La3ZnN (P4/mmm); PBEsol; lattice constant a: 3.777 Å; lattice constant c: 8.201 Å; density: 7.042 g/cm³; mean distance to the nearest neighbour: 2.593 Å; mean distance from Zn to its 8 nearest neighbours: 3.182 Å